Simulation summary

## W at the Σ5 [001] symmetric tilt grain boundary with (310) boundary plane in fcc Rh, solute coverage 1.09 atoms/nm²
RPBE results
remark: the same calculation in r2SCAN missed its lab check
min. E_seg, E(most stable segregation site) − E(most stable site in bulk Rh): -0.20 eV